Calculated properties

| formula | symmetry | system | method | remark | result |
|---|---|---|---|---|---|
| rhodium | No. 225 | suspended (100)-oriented film, 1.14 nm in thickness,, 6-atomic-layer slab, ordered Cl adsorption on the top side at a coverage of 6.9 × 10¹⁴ atoms/cm² | r2SCAN | magnetic here, unlike the bulk, perhaps spuriously; functionals differ widely on its moments | N(EF) per atom of the conductor 1.33 states/(eV atom) |
| CuAl2 | I4/mcm | randomly placed Zn atoms on Al sites, 6.2 per 100 lattice sites, or 9% of the Al sites | r²SCAN on PBEsol geometries | - | electronic density of states at the Fermi energy, N(EF) 0.33 states/(eV atom) |
| scandium trialuminide | No. 221 | germanium atoms randomly occupying aluminum lattice sites, 12.0 defects per 100 lattice sites, i.e. 16% of the Al sublattice | r²SCAN on PBEsol geometries | - | electronic density of states at the Fermi energy, N(EF) 0.34 states/(eV atom) |
| nickel monosilicide | No. 62 | suspended (010)-oriented film, 3 nm in thickness,, 18-atomic-layer slab, ordered H adsorption on the top side at a coverage of 3.5 × 10¹⁴ atoms/cm² | PBEsol on rescaled r²SCAN geometries | - | N(EF) per atom of the conductor 0.278 states/(eV atom) |
| molybdenum | No. 229 | tin atoms randomly occupying molybdenum lattice sites, 3.0 defects per 100 lattice sites | r²SCAN on PBEsol geometries | - | electronic density of states at the Fermi energy, N(EF) 0.52 states/(eV atom) |